r²SCAN gives monoclinic BaO5Si2 (T/K = 300) a phonon frequency below which 50% of the heat is carried for a grain size of 100 nm of 159 cm^-1. r²SCAN+U predicts that tavorite-type FFeO4S in C2/c, No. 15 (T/K = 300) has a phonon frequency below which 90% of the heat is carried for a grain size of 100 nm of 287 cm^-1. r²SCAN gives O24P6Sn3W in R3, No. 146 (T/K = 300) a phonon frequency below which 90% of the heat is carried for a grain size of 100 nm of 226 cm^-1. r²SCAN predicts that YCu7O12 in Im-3 (at 600 K) has a phonon frequency below which 50% of the heat is carried for a grain size of 100 nm of 92 cm^-1 and a phonon frequency below which 90% of the heat is carried for a grain size of 100 nm of 290 cm^-1. r²SCAN+U gives CaMnP4O12 in C2/c (at 300 K) a phonon frequency below which 90% of the heat is carried for a grain size of 100 nm of 268 cm^-1. r²SCAN gives BNaO8S2 in P2/c, No. 13 (T/K = 300) a phonon frequency below which 50% of the heat is carried for a grain size of 100 nm of 87 cm^-1. r²SCAN+U gives FeMoO7V in P-1, No. 2 (T/K = 300) a phonon frequency below which 50% of the heat is carried for a grain size of 100 nm of 95 cm^-1. r²SCAN predicts that AgP3O9 in C2221 (at 300 K) has a phonon frequency below which 50% of the heat is carried for a grain size of 100 nm of 76 cm^-1 and a phonon frequency below which 90% of the heat is carried for a grain size of 100 nm of 334 cm^-1. r²SCAN+U predicts that Mn3Cr4CmO12 in Im-3, No. 204 (T/K = 600) has a phonon frequency below which 50% of the heat is carried for a grain size of 100 nm of 111 cm^-1 and a phonon frequency below which 90% of the heat is carried for a grain size of 100 nm of 379 cm^-1. r²SCAN gives Ag3Ge5P6 in I-43m, No. 217 (T/K = 300) a phonon frequency below which 50% of the heat is carried for a grain size of 100 nm of 63 cm^-1 and a phonon frequency below which 90% of the heat is carried for a grain size of 100 nm of 343 cm^-1. r²SCAN gives O3Sm2 in Ia-3, No. 206 (T/K = 600) a phonon frequency below which 50% of the heat is carried for a grain size of 100 nm of 56 cm^-1 and a phonon frequency below which 90% of the heat is carried for a grain size of 100 nm of 135 cm^-1. r²SCAN gives CCaCsFO3 in P-62m, No. 189 (T/K = 300) a phonon frequency below which 50% of the heat is carried for a grain size of 100 nm of 69 cm^-1. r²SCAN predicts that NaO8PrSe2 in P-1, No. 2 (T/K = 300) has a phonon frequency below which 90% of the heat is carried for a grain size of 100 nm of 379 cm^-1. r²SCAN predicts that Rh2(SO4)3 in R-3 (at 300 K) has a phonon frequency below which 50% of the heat is carried for a grain size of 100 nm of 67 cm^-1 and a phonon frequency below which 90% of the heat is carried for a grain size of 100 nm of 197 cm^-1. r²SCAN predicts that Gd3Ga5O12 in Ia-3d (at 600 K) has a phonon frequency below which 50% of the heat is carried for a grain size of 100 nm of 49 cm^-1 and a phonon frequency below which 90% of the heat is carried for a grain size of 100 nm of 151 cm^-1. r²SCAN gives Mg4N12P6Te in I-43m, No. 217 (T/K = 600) a phonon frequency below which 50% of the heat is carried for a grain size of 100 nm of 138 cm^-1 and a phonon frequency below which 90% of the heat is carried for a grain size of 100 nm of 432 cm^-1. r²SCAN gives Mg3P2 in Ia-3 (at 600 K) a phonon frequency below which 50% of the heat is carried for a grain size of 100 nm of 72 cm^-1 and a phonon frequency below which 90% of the heat is carried for a grain size of 100 nm of 162 cm^-1. r²SCAN+rVV10 predicts that CuO4V in Imma, No. 74 (T/K = 600) has a phonon frequency below which 50% of the heat is carried for a grain size of 100 nm of 135 cm^-1 and a phonon frequency below which 90% of the heat is carried for a grain size of 100 nm of 454 cm^-1. r²SCAN+U gives A-site-ordered perovskite Cu3Fe4LaO12 (T/K = 300) a phonon frequency below which 50% of the heat is carried for a grain size of 100 nm of 98 cm^-1 and a phonon frequency below which 90% of the heat is carried for a grain size of 100 nm of 234 cm^-1. r²SCAN+U predicts that CaMo2O8Y in I-4, No. 82 (T/K = 600) has a phonon frequency below which 50% of the heat is carried for a grain size of 100 nm of 63 cm^-1 and a phonon frequency below which 90% of the heat is carried for a grain size of 100 nm of 281 cm^-1. r²SCAN gives Mg4P6ON12 in I-43m (at 600 K) a phonon frequency below which 50% of the heat is carried for a grain size of 100 nm of 126 cm^-1 and a phonon frequency below which 90% of the heat is carried for a grain size of 100 nm of 377 cm^-1. r²SCAN predicts that cubic double perovskite AlNbO6Sr2 (T/K = 600) has a phonon frequency below which 50% of the heat is carried for a grain size of 100 nm of 172 cm^-1 and a phonon frequency below which 90% of the heat is carried for a grain size of 100 nm of 405 cm^-1. r²SCAN predicts that β-Cu2O7V2 in C2/c, No. 15 (T/K = 300) has a phonon frequency below which 50% of the heat is carried for a grain size of 100 nm of 74 cm^-1 and a phonon frequency below which 90% of the heat is carried for a grain size of 100 nm of 314 cm^-1. r²SCAN gives AgO8PdS2 in C2/m, No. 12 (T/K = 300) a phonon frequency below which 50% of the heat is carried for a grain size of 100 nm of 75 cm^-1.